{"compound": "step c-[CH2CH2CHCHCH](ad) → CpH(ad) + H(ad) on the (211) facet of Rh", "method": "harmonic transition-state theory on optB88-vdW//rev-vdW-DF2", "remark": "the same calculation in rev-vdW-DF2 missed its lab check on barriers", "log10 of the forward rate constant in s⁻¹ (200 °C)": 10.1, "log10 of the forward rate constant in s⁻¹ (300 °C)": 10.4, "log10 of the forward rate constant in s⁻¹ (400 °C)": 10.7, "log10 of the backward rate constant in s⁻¹ (300 °C, per site at unit coverages)": 6.7}
{"compound": "reaction CHCHCHC* + O* → CCHCHC* + OH* on the Ir(111) surface", "method": "harmonic transition-state theory on RPBE//rev-vdW-DF2", "log10 of the forward rate constant in s⁻¹ (200 °C, per site at unit coverages)": -1.0, "log10 of the forward rate constant in s⁻¹ (300 °C, per site at unit coverages)": 1.5, "log10 of the forward rate constant in s⁻¹ (400 °C, per site at unit coverages)": 3.3, "log10 of the backward rate constant in s⁻¹ (300 °C, per site at unit coverages)": 0.9}
{"compound": "CCC(C)CCHC(C)O(a) → CCC(C)CCHCO(a) + C(a) on the ruthenium (10-11) surface", "method": "harmonic transition-state theory on rev-vdW-DF2", "remark": "this method missed its lab check on barriers", "log10 of the forward rate constant in s⁻¹ (200 °C)": 4.3, "log10 of the forward rate constant in s⁻¹ (300 °C)": 5.9, "log10 of the forward rate constant in s⁻¹ (400 °C)": 7.0, "log10 of the backward rate constant in s⁻¹ (300 °C, per site at unit coverages)": 1.0}
{"compound": "dissociation step Si(CH3)3(N(CH3)2)(ad) → Si(CH3)3(ad) + N(CH3)2(ad) on the Mo(110) slab", "method": "harmonic transition-state theory on RPBE//rev-vdW-DF2", "remark": "a lower path, on which other bonds change too, may exist; only an estimate, as no saddle converged; the reactant is unbound in this method, so this means little", "log10 of the forward rate constant in s⁻¹ (200 °C)": -0.1, "log10 of the forward rate constant in s⁻¹ (300 °C)": 2.1, "log10 of the forward rate constant in s⁻¹ (400 °C)": 3.6}
{"compound": "elementary step CH3N(CH3)CH2CHN(CH3)CH3* + * → CH3N(CH3)CH2CN(CH3)CH3* + H* on Co(0001)", "method": "harmonic transition-state theory on rev-vdW-DF2", "remark": "this method missed its lab check on barriers", "log10 of the forward rate constant in s⁻¹ (200 °C)": 9.7, "log10 of the forward rate constant in s⁻¹ (300 °C)": 10.3, "log10 of the forward rate constant in s⁻¹ (400 °C)": 10.7, "log10 of the backward rate constant in s⁻¹ (300 °C, per site at unit coverages)": 7.5}
{"compound": "bond cleavage in Ta(NH3)I* yielding Ta(NH2)I* + H* on ε-TaN(10-11) terminated by N atoms", "method": "harmonic transition-state theory on optB88-vdW//rev-vdW-DF2", "remark": "the same calculation in rev-vdW-DF2 missed its lab check on barriers; the barrier may be too low, as DFT didn't follow the whole path", "log10 of the forward rate constant in s⁻¹ (200 °C)": 7.1, "log10 of the forward rate constant in s⁻¹ (300 °C)": 8.0, "log10 of the forward rate constant in s⁻¹ (400 °C)": 8.7, "log10 of the backward rate constant in s⁻¹ (300 °C, per site at unit coverages)": -4.5}